[r²SCAN] low-density a-InGaZnO4 model with ρ = 5.53 g·cm⁻³, O atom (bonded to 2 In and 1 Ga at 1.84 to 2.16 Å), defect-free, quenched sample 2 (remark: such values missed their lab check; a learned potential made the glass; the sign means little, as η is near 1): ¹⁷O quadrupole coupling C_Q (eQV_zz/h) = 4.58 MHz, η (EFG) = 0.93